DFT results

1. Cu4AuEr (F-43m): HSE06 density of states within about 0.2 eV of the Fermi energy 0.407 states/eV per atom, DOS spin polarization near EF -22.21 %, maximum site-projected spin moment 3.080 μ_B
2. Zr2N2Te (P63/mmc), (0001)-plane biaxial strain: +2%, cell clamped out of plane: r2SCAN density of states within about 0.2 eV of the Fermi energy 0.087 states/eV per atom, strain energy Es 13.73 meV per atom, half-trace of the in-plane stress tensor (compression negative) 6.210 GPa